First-principles data

Crystal, Space group, Case, Functional, Remark, E_f [eV]
In8P7As, "Pmmm, #47", "neutral V(P) (site 3 of 4), 32 atoms per supercell, pure elements as reference", r2SCAN, -, 0.0
Y-Rh-Pt compound Y5Rh2Pt, "Fmmm, #69", "neutral Pt(Rh), 32 atoms per supercell, pure elements as reference", PET-MAD-S 1.6 (machine-learned potential), doubtful: it relaxed to a cell whose proportions differ from the given one's by over 8%, -0.9
La2GeMoO8, I-4, "neutral Mo vacancy, 48-atom cell, from the pure elements", HSE06, doubtful: it includes the strain energy of another functional's geometry, 17.9
Pd2Te3Se, P21, "neutral Pd vacancy (next to 1 Se and 5 Te), 24-atom cell, from the pure elements", r²SCAN+rVV10, doubtful, 1.0
La-Pt-Ni-In compound La2Pt3NiIn2, "P3m1, #156", "neutral In(Ni), 32 atoms per supercell, pure elements as reference", r2SCAN, doubtful, -0.2
Ta-Pt compound TaPt, "P4/nmm, #129", "neutral Pt(Ta), Pt-rich limit, 32-atom supercell", r2SCAN, -, 0.2
scandium aluminum nitride Sc4Al3N7, "C2/m, #12", "neutral V(Al) (site 1 of 2), 42 atoms per supercell, pure elements as reference", r2SCAN, -, 8.2
Si7C4Ge3, "P1, #1", "neutral V(Si) (site 2 of 7), 28 atoms per supercell, pure elements as reference", r²SCAN+SOC, -, 1.2
zirconium tungsten molybdenum sulfide ZrWMoS6, -, "neutral V(S) (next to 2 Mo and 1 W) in a sheet, 27 atoms per supercell, pure elements as reference", PBEsol, -, 3.0
Pt2PdNi9, P4/mmm, "neutral Ni vacancy (site 3 of 4), 48-atom cell, from the pure elements", PET-OMat-S (machine-learned potential), -, 1.3
Ta-Pt compound TaPt7, "C2/m, #12", "neutral Ta(Pt) (next to 9 Pt and 3 Ta), Ta-rich limit, 32-atom supercell", MACE-MPA-0 (machine-learned potential), -, -1.5
Hf-Pt-Ni-Al compound Hf3Pt2NiAl3, "P31m, #157", "neutral Ni(Pt), 27 atoms per supercell, pure elements as reference", rSCAN, doubtful: it includes the strain energy of another functional's geometry, 1.4
NbWO4, I41md, "neutral W vacancy, 36-atom cell, from the pure elements", HSE06, doubtful: it includes the strain energy of another functional's geometry, 0.6
niobium vanadium carbide NbVC, "P3m1, #156", "neutral v(Nb) (site 1 of 3), 36 atoms per supercell, pure elements as reference", optB88-vdW, doubtful: it includes the strain energy of another functional's geometry, 4.0
Pb5S2Se3, Immm, "neutral Se vacancy (site 1 of 2), 30-atom cell, from the pure elements", PET-OMAD-S (machine-learned potential), -, 2.2
SnGeSi6, "P3m1, #156", "neutral O(i), 32 atoms per supercell, pure elements as reference", PBEsol, -, -2.8
yttrium gold antimonide Y5Au2Sb, "I4/mcm, #140", "neutral Y(i), 32 atoms per supercell, pure elements as reference", SCAN+rVV10, doubtful: it includes the strain energy of another functional's geometry, 3.1
silver chromium gallium oxide Ag2CrGaO4, "C2/m, #12", "neutral V(O) (next to 1 Ag and 3 Ga), 32 atoms per supercell, pure elements as reference", GAM, doubtful: it includes the strain energy of another functional's geometry, 3.1
tantalum niobium tungsten sulfide Ta2NbWS8, "P3m1, #156", "neutral V(S) (site 8 of 8), 48 atoms per supercell, pure elements as reference", r²SCAN+rVV10, -, 4.0
Nb-V-Sn compound Nb14VSn, "P4/mmm, #123", "neutral v(Nb) (site 1 of 5), 32 atoms per supercell, pure elements as reference", r2SCAN, -, 2.4
Mg-Ag-Zn compound MgAg5Zn, "P4/mmm, #123", "neutral Mg(i), 28 atoms per supercell, pure elements as reference", SCAN, doubtful: it includes the strain energy of another functional's geometry, -1.0
Ti3Al3Si2C4, P-3m1, "neutral Al-on-Ti antisite (6-fold site), 48-atom cell, from the pure elements", MACE-MPA-0 (machine-learned potential), -, 2.2
Pd14ZnAs, Amm2, "neutral Zn-on-Pd antisite (site 2 of 7), 32-atom cell, from the pure elements", r²SCAN+rVV10, -, -1.4
yttrium zirconium phosphide YZrP2, "R-3m, #166", "neutral Zr(i), 28 atoms per supercell, pure elements as reference", LDA, doubtful: it includes the strain energy of another functional's geometry, 3.9